First-principles data

gas-phase reaction P(iBu)3 → P(iBu)2 + iBu by a collision-limit estimate on ωB97M(2)//PBE0-D3(BJ) (remark: not checked against measurements) → upper bound on log10(k∞/s⁻¹) at 200 °C -12.4, upper bound on log10(k∞/s⁻¹) at 300 °C -6.4, upper bound on log10(k∞/s⁻¹) at 400 °C -2.3
the gas-phase reaction Pt(CO)3(PH3) → Pt(CO)3 + PH3 by a collision-limit estimate on PBE0-D3(BJ) (remark: not checked against measurements) → upper bound on log10(k∞/s⁻¹) at 200 °C 10.1, upper bound on log10(k∞/s⁻¹) at 300 °C 11.4, upper bound on log10(k∞/s⁻¹) at 400 °C 12.3
the gas-phase reaction Mo(CO)5(thf) → Mo(CO)4(thf) + CO, thf: tetrahydrofuran by a collision-limit estimate on PBE0-D3(BJ) (remark: not checked against measurements) → upper bound on log10(k∞/s⁻¹) at 200 °C 1.5, upper bound on log10(k∞/s⁻¹) at 300 °C 4.4, upper bound on log10(k∞/s⁻¹) at 400 °C 6.5
gas-phase reaction MoCpH(CO)3 → MoH(CO)3 + Cp by a collision-limit estimate on ωB97M(2)//PBE0-D3(BJ) (remark: not checked against measurements; far from the other functionals) → upper bound on log10(k∞/s⁻¹) at 200 °C -37.9, upper bound on log10(k∞/s⁻¹) at 300 °C -27.6, upper bound on log10(k∞/s⁻¹) at 400 °C -20.4
gas-phase reaction YI → Y + I by a collision-limit estimate on PBE0-D3(BJ) (remark: not checked against measurements) → upper bound on log10(k∞/s⁻¹) at 200 °C -24.1, upper bound on log10(k∞/s⁻¹) at 300 °C -17.3, upper bound on log10(k∞/s⁻¹) at 400 °C -12.5
gas-phase reaction Zr(NMe2)3(OiPr) → Zr(NMe2)2(OiPr) + NMe2 by a collision-limit estimate on ωB97M(2)//PBE0-D3(BJ) (remark: not checked against measurements) → upper bound on log10(k∞/s⁻¹) at 200 °C -20.8, upper bound on log10(k∞/s⁻¹) at 300 °C -13.7, upper bound on log10(k∞/s⁻¹) at 400 °C -8.8
the gas-phase reaction GaCl2(hfac) → GaCl2 + hfac, hfac: hexafluoroacetylacetonato by a collision-limit estimate on ωB97M(2)//PBE0-D3(BJ) (remark: not checked against measurements) → upper bound on log10(k∞/s⁻¹) at 200 °C -27.0, upper bound on log10(k∞/s⁻¹) at 300 °C -18.5, upper bound on log10(k∞/s⁻¹) at 400 °C -12.6
gas-phase reaction Pt(EtCp)Me3 → PtMe3 + EtCp by a collision-limit estimate on PBE0-D3(BJ) (remark: not checked against measurements) → upper bound on log10(k∞/s⁻¹) at 200 °C -11.0, upper bound on log10(k∞/s⁻¹) at 300 °C -5.3, upper bound on log10(k∞/s⁻¹) at 400 °C -1.4
gas-phase reaction Co(hfac)3 → Co(hfac)2 + hfac, hfac: hexafluoroacetylacetonato by a collision-limit estimate on ωB97M(2)//PBE0-D3(BJ) (remark: not checked against measurements; the functionals disagree widely) → upper bound on log10(k∞/s⁻¹) at 200 °C -6.3, upper bound on log10(k∞/s⁻¹) at 300 °C -1.0, upper bound on log10(k∞/s⁻¹) at 400 °C 2.7
gas-phase reaction LiBr → Li + Br by a collision-limit estimate on ωB97M-V//PBE0-D3(BJ) (remark: not checked against measurements) → upper bound on log10(k∞/s⁻¹) at 200 °C -29.9, upper bound on log10(k∞/s⁻¹) at 300 °C -22.1, upper bound on log10(k∞/s⁻¹) at 400 °C -16.6
gas-phase reaction [Mg(NCO)2]2 → 2 Mg(NCO)2 by a collision-limit estimate on ωB97M-V//PBE0-D3(BJ) (remark: not checked against measurements) → upper bound on log10(k∞/s⁻¹) at 200 °C -4.9, upper bound on log10(k∞/s⁻¹) at 300 °C -1.0, upper bound on log10(k∞/s⁻¹) at 400 °C 1.7
gas-phase reaction BMe2(NHEt) → BMe2 + NHEt by a collision-limit estimate on ωB97M(2)//PBE0-D3(BJ) (remark: not checked against measurements) → upper bound on log10(k∞/s⁻¹) at 200 °C -41.1, upper bound on log10(k∞/s⁻¹) at 300 °C -30.4, upper bound on log10(k∞/s⁻¹) at 400 °C -22.9
the gas-phase reaction Si(OH) → Si + OH by a collision-limit estimate on PBE0-D3(BJ) (remark: not checked against measurements) → upper bound on log10(k∞/s⁻¹) at 200 °C -37.3, upper bound on log10(k∞/s⁻¹) at 300 °C -28.0, upper bound on log10(k∞/s⁻¹) at 400 °C -21.5
gas-phase reaction WPhCl5 → WCl5 + Ph by a collision-limit estimate on PBE0-D3(BJ) (remark: not checked against measurements; spin-orbit coupling is treated only roughly) → upper bound on log10(k∞/s⁻¹) at 200 °C 4.3, upper bound on log10(k∞/s⁻¹) at 300 °C 6.9, upper bound on log10(k∞/s⁻¹) at 400 °C 8.7
the gas-phase reaction B(SH)3 → B(SH)2 + SH by a collision-limit estimate on ωB97M-V//PBE0-D3(BJ) (remark: not checked against measurements) → upper bound on log10(k∞/s⁻¹) at 200 °C -28.7, upper bound on log10(k∞/s⁻¹) at 300 °C -20.5, upper bound on log10(k∞/s⁻¹) at 400 °C -14.8
gas-phase reaction GeCl3(OH) → GeCl2(OH) + Cl by a collision-limit estimate on ωB97M(2)//PBE0-D3(BJ) (remark: not checked against measurements) → upper bound on log10(k∞/s⁻¹) at 200 °C -24.9, upper bound on log10(k∞/s⁻¹) at 300 °C -17.5, upper bound on log10(k∞/s⁻¹) at 400 °C -12.4